Calculations on BiRbS2 (space group No. 166) with PBE yield a cell volume per atom of 29.5 Å³ per atom.
Calculations on CoFe2CrO6 (space group R3) with r²SCAN+U yield a cell volume per atom of 9.6 Å³ per atom.